{"compound": "ferroelectric orthorhombic hafnium oxide", "system": "carbon–tantalum defect pair (C_{O}–Ta_{Hf}), charge 0, spin 1/2, on the O site with 3 Hf at a mean 2.10 Å, about C1 symmetry, nucleus: O with 4 Hf at 2.13 to 2.25 Å, 2.83 Å from the atom with the most spin", "method": "PBEsol on HSE06 geometries", "remark": "this charge is never the stable one; the electron may be partly the host's own", "isotropic ¹⁷O hyperfine coupling a [MHz]": -8.78, "axial ¹⁷O hyperfine coupling b (A∥ = a + 2b) [MHz]": -3.74, "quadrupole coupling eQVzz/h of ¹⁷O [MHz]": -1.21, "net spin on the atom (in its Voronoi cell) [electrons]": 0.027}
{"compound": "monoclinic zirconia", "space_group": "P2_1/c, monoclinic", "system": "nitrogen–nitrogen defect pair (N_{O}–N_{O}), charge +3, spin 1/2, on the O site with 3 Zr at a mean 2.09 Å and the O site with 3 Zr at a mean 2.09 Å, about C1 symmetry, nucleus: O with 4 Zr at 2.10 to 2.39 Å, 2.72 Å from the atom with the most spin", "method": "HSE06 hybrid DFT", "isotropic ¹⁷O hyperfine coupling a [MHz]": -3.54, "axial ¹⁷O hyperfine coupling b (A∥ = a + 2b) [MHz]": -1.43, "quadrupole coupling eQVzz/h of ¹⁷O [MHz]": 0.65, "field-gradient asymmetry η": 0.60, "net spin on the atom (in its Voronoi cell) [electrons]": 0.009, "net p spin on the atom (in its PAW sphere) [electrons]": 0.006}
{"compound": "rutile tin dioxide", "system": "indium–indium defect pair (In_{Sn}–In_{Sn}), charge 0, spin 1, about Cs symmetry, nucleus: O with 2 Sn at 2.16 to 2.18 Å and 1 In at 2.30 Å, 3.33 Å from the atom with the most spin", "method": "DD-PBE0 on HSE06 geometries", "isotropic ¹⁷O hyperfine coupling a [MHz]": -25.2, "axial ¹⁷O hyperfine coupling b (A∥ = a + 2b) [MHz]": -65.5, "quadrupole coupling eQVzz/h of ¹⁷O [MHz]": -13.6, "net spin on the atom (in its Voronoi cell) [electrons]": 0.895}
{"compound": "beta-gallium oxide", "system": "fluorine–lithium defect pair (F_{O}–Li_{Ga}), charge +2, spin 3/2, on the Ga site with 4 O at a mean 1.84 Å and the O site with 4 Ga at a mean 2.01 Å, about Cs symmetry, nucleus: O with 1 Li at 1.88 Å and 2 Ga at 2.02 Å, with the most spin", "method": "PBEsol on HSE06 geometries", "remark": "the ground state is unsure", "isotropic ¹⁷O hyperfine coupling a [MHz]": -8.50, "axial ¹⁷O hyperfine coupling b (A∥ = a + 2b) [MHz]": -33.4, "quadrupole coupling eQVzz/h of ¹⁷O [MHz]": -9.82, "net spin on the atom (in its Voronoi cell) [electrons]": 0.726}